Simulation summary

crystal & system & functional & shortest Sr–O bond length to the ligand's phosphoryl O atoms [Å] & longest Sr–O(phosphoryl) distance [Å] & r$_{min}$(Sr–O$_{water}$) [Å] & greatest strontium–oxygen bond length to an aqua ligand [Å] \\
\hline
aqueous [Sr(C2H7O7P2)(H2O)7]⁺ & capped square antiprismatic, singlet, ligand bound by 2 phosphoryl O, protonated at alcohol O and phosphoryl O ×3; ligand, in any protonation state: 1-hydroxyethane-1,1-diphosphonate & B3LYP-D4/C-PCM with no outer waters & 2.546 & 2.613 & 2.653 & 2.928 \\